Simulation summary

Task: estimate the DD-r²SCANH with spin-orbit coupling result for the rubidium copper selenide RbCuSe (Cmcm).
Answer: calculated band-gap energy 3.37 eV

Task: estimate the HSE06 result for the magnesium beryllium chloride MgBe2Cl6 (C2/m).
Answer: calculated band-gap energy 6.40 eV

Q: What does HSE06 give for ordered Cs0.5Rb0.5Cl (Fm-3m)?
A: The calculated band-gap energy is 6.59 eV.

Q: What does HSE06 give for K2TeI4 (P4/mmm)?
A: The calculated band-gap energy is 1.47 eV.

Q: What does DD-RSH-CAM with spin-orbit coupling give for HgSiF6 (R-3)?
A: The calculated band-gap energy is 9.01 eV.

Q: What does HSE06 give for Zr2OsPtSb2 (P-4m2)?
A: The calculated band-gap energy is 1.40 eV.

Task: estimate the r²SCAN result for KZn2ScTe4 (P-3m1).
Answer: calculated band-gap energy 1.03 eV

Task: estimate the r²SCAN result for K2GeO2S (C2/m).
Answer: calculated band-gap energy 3.52 eV